1. OH on Ir(211) at an initial Cp coverage of 1.6 nm⁻², supercell area of 1.82 nm²: rev-vdW-DF2 shortest bond from adsorbate O to surface Ir 2.12 Å, O-H bond length within the adsorbate 0.98 Å